Calculated properties

When a neutral missing O atom in TiSiO4 (space group No. 216) (24 atoms per supercell, pure elements as reference) is calculated with r²SCAN (remark: doubtful: it includes the strain energy of another functional's geometry), the energy of formation is 6.1 eV.
We ran GGA-PBE on neutral antisite Y on the Sc sublattice (site 3 of 3) in Y2Sc3InN6 (space group No. 8) (24 atoms per supercell, pure elements as reference) (remark: doubtful: it includes the strain energy of another functional's geometry) and found that its energy of formation is 0.6 eV.
When a neutral missing Te atom (next to 3 Hg and 1 Mg) in MgCd2Hg3Te6 (space group No. 156) (36 atoms per supercell, pure elements as reference) is calculated with PET-MAD-S 1.6 (machine-learned potential), the energy of formation is 1.7 eV.
When a neutral Ar interstitial in In2AlP3 (space group P3m1) (24-atom cell, from the pure elements) is calculated with GGA-PBEsol, the energy of formation is 4.1 eV.
We ran PET-OMat-S (machine-learned potential) on a neutral missing Nb atom in NbWSe4 (space group No. 187) (24 atoms per supercell, pure elements as reference) (remark: doubtful: it includes the strain energy of another functional's geometry) and found that its energy of formation is 4.0 eV.
When a neutral N vacancy (site 7 of 8) in In2GaAl5N8 (space group P3m1) (48-atom cell, from the pure elements) is calculated with GGA-PBE, the energy of formation is 5.2 eV.
We ran GGA-PBEsol on a neutral missing Al atom (site 2 of 3) in YAl3O6 (space group No. 146) (40 atoms per supercell, pure elements as reference) and found that its energy of formation is 11.5 eV.
When a neutral Ge vacancy (site 2 of 2) in Si2CGe (space group R3m) (32-atom cell, from the pure elements) is calculated with r²SCAN (remark: doubtful), the energy of formation is -0.2 eV.
When the neutral Se self-interstitial in W3S4Se2 (space group No. 156) (36 atoms per supercell, pure elements as reference) is calculated with SevenNet-l3i5+D3(BJ) (machine-learned potential), the energy of formation is 2.9 eV.
When a neutral In vacancy in AgCuIn4 (space group I422) (24-atom cell, from the pure elements) is calculated with SevenNet-l3i5 (machine-learned potential), the energy of formation is 0.4 eV.
We ran PET-OMat-S (machine-learned potential) on a neutral missing Co atom in FeCoPtNi (space group No. 123) (32 atoms per supercell, pure elements as reference) and found that its energy of formation is 1.8 eV.
When a neutral missing Se atom (site 1 of 3) in β-Ga2Se3 (space group No. 9) (Se-rich environment, 30 atoms per supercell) is calculated with r²SCAN, the energy of formation is 2.7 eV.
When a neutral Al vacancy in zinc-blende AlAs (space group F-43m) (32-atom cell, As-rich) is calculated with PET-OMat-S (machine-learned potential), the energy of formation is 3.2 eV.
We ran MS2 on a neutral Ba vacancy (14-fold site) in Ba5Al5Pb (space group P-6m2) (33-atom cell, from the pure elements) (remark: doubtful: it includes the strain energy of another functional's geometry) and found that its energy of formation is 1.8 eV.
We ran PET-OMat-S (machine-learned potential) on a neutral missing N atom (site 5 of 8) in GeSi2N4 (space group No. 6) (28 atoms per supercell, pure elements as reference) and found that its energy of formation is 4.9 eV.
We ran MACE-MPA-0 (machine-learned potential) on the neutral O self-interstitial in Ge3SiO8 (space group No. 65) (24 atoms per supercell, pure elements as reference) and found that its energy of formation is 3.9 eV.
We ran r2SCAN+D3(BJ) on a neutral S-on-Si antisite in orthorhombic SiS2 (space group Ibam) (36-atom cell, S-rich) and found that its energy of formation is 1.9 eV.
When a neutral missing Cs atom in rock-salt CsCl (Cs-rich environment, 32 atoms per supercell) is calculated with r²SCAN, the energy of formation is 5.7 eV.
We ran GGA-PBE on a neutral Al vacancy (site 5 of 5) in GaAl5PAs5 (space group P3m1) (36-atom cell, from the pure elements) and found that its energy of formation is 1.3 eV.
We ran r²SCAN on a neutral missing Hf atom in Y2Hf2O7 (space group No. 12) (33 atoms per supercell, pure elements as reference) (remark: doubtful: it includes the strain energy of another functional's geometry) and found that its energy of formation is 17.7 eV.
We ran GGA-PBE on a neutral Ti vacancy in normal spinel Mg2TiO4 (space group Fd-3m) (28-atom cell, from the pure elements) and found that its energy of formation is 15.6 eV.
We ran MACE-MPA-0 (machine-learned potential) on a neutral missing La atom in La2RuFeSi2 (space group No. 115) (24 atoms per supercell, pure elements as reference) and found that its energy of formation is 2.7 eV.
When a neutral missing Hf atom in HfZrO4 (space group No. 88) (24 atoms per supercell, pure elements as reference) is calculated with GGA-PBE (remark: doubtful: it includes the strain energy of another functional's geometry), the energy of formation is 16.4 eV.
When a neutral missing Mg atom in wurtzite MgTe (space group No. 186) (Te-rich environment, 36 atoms per supercell) is calculated with r2SCAN+D4 (remark: doubtful: it includes the strain energy of another functional's geometry), the energy of formation is 2.5 eV.